rev-vdW-DF2//r2SCAN+rVV10 gives the reaction O-Ta(NMe2)4* + NH2 → O-Ta(NMe2)3(NMeCH2)* + NH3 (hydrogen abstraction by a radical; following O-H* + Ta(NMe2)5 → O-Ta(NMe2)4* + HNMe2; the grafted Ta is bonded to one O of the surface) on α-cristobalite SiO2(101) surface with 4.9 single silanol groups/nm² (computational cell spanning 1.63 nm^2) (remark: not checked against measurements) a reaction energy from separated reactants to separated products of -1.10 eV, an energy of reaction with all products still adsorbed, relative to the isolated reactants of -1.22 eV and a ΔE_des (gaseous product) of 0.12 eV.

r2SCAN+rVV10 gives aniline adsorbed on Ge(110), with one H on each top Ge atom (adsorbed without dissociation, 0.74/nm²) a deformation energy of the surface of 0.01 eV, an energy cost of distorting the adsorbate from its free geometry to its adsorbed geometry of 0.00 eV, an adsorbate-slab interaction energy, excluding deformation energies of -0.50 eV and a dispersion component of the adsorption energy from the nonlocal correlation functional of -0.30 eV.

r2SCAN+rVV10//rev-vdW-DF2 predicts that adsorbed Si2H6 on the silicon-terminated (10-12) surface of TaSi2 already bearing 3.9 N(CH3)2 per square nanometer (periodic surface cell of 1.53 square nanometres) (remark: the same calculation in rev-vdW-DF2 missed its lab check on clean surfaces; an adsorbed state may be short-lived) has an Ead (negative = bound) of -0.34 eV.

r2SCAN on HSE06 geometries predicts that Mn on Hf's site in HfSiO4 (I41/amd) (charge +2, spin 5/2, about Cs symmetry, nucleus: O with 1 Si at 1.63 Å and 2 Hf at 2.14 to 2.24 Å, 5.12 Å from the atom with the most spin, mean of 2 alike) (remark: in a test radical the isotropic part was over 25% off the all-electron value) has an isotropic ¹⁷O hyperfine constant A_iso of -2.70 MHz and an anisotropic part b of the ¹⁷O hyperfine interaction (A∥ = a_iso + 2b) of -2.40 MHz.

ωB97M-V/SMD//B3LYP-D4 gives the aqueous cleavage of the Si-Si bond of SiF-Si at a corner of a ten-atom cage cut from silicon and capped with H, as on a (111) face (a cluster model of silicon) by water (helped by H3PO4) (with 3 extra explicit water molecules and 1 M etchant, via an associative route other than the lowest route identified) (remark: this method missed its lab check; rough, as a constrained structure stands in for a saddle) a ΔG‡ at 25 °C (maximum rise in G from the reactants or any prior minimum) of 109.0 kJ/mol.

DD-PBE0 on HSE06 geometries predicts that substitutional bismuth (BiSi) in c-Si (charge 0, spin 1/2, about Td symmetry, nucleus: Si with 4 Si at 2.36 Å, 4.48 Å from the atom with the most spin, mean of 6 alike) (remark: the cell is far too small for this state; the isotropic part lacks core polarization) has a Si-29 contact hyperfine constant of -24.6 MHz and an anisotropic ²⁹Si hyperfine constant b (A∥ = a + 2b) of 0.09 MHz.

rev-vdW-DF2 gives Co(CH3CH(CH2)NC(CH3)NCH(CH3)CH3) adsorbed on Co/Si-terminated CoSi(100) precovered with 15.4 Si per nm² (1.56 nm² cell) (remark: this method missed its lab check on clean surfaces; the surface itself rearranges; the layer rearranges into a higher form than its reference, and a lower one may exist; the layer is metastable) a formation energy w.r.t. Co(s) + CH4(g) + NH3(g) + H2(g) of 4.61 eV.

r2SCAN+rVV10 gives the band of the Si-N stretch of NH2 bonded to Si (2 modes per cell) at the reacting site after the step N-H* + Hf(NMe2)4 → N-Hf(NMe2)3* + HNMe2 on amorphous Si3N4 surface terminated with 4.3 NH2 and 4.3 NH groups per nm² (slab model with a cell area of 1.2 nm²) (remark: such values missed their lab check in r2SCAN+rVV10; one small patch, and a learned potential made the glass; the product may have lower forms) a ν̃_harm of the band's lowest-wavenumber component of 819 cm⁻¹ and a max. harmonic freq. in the band of 826 cm⁻¹.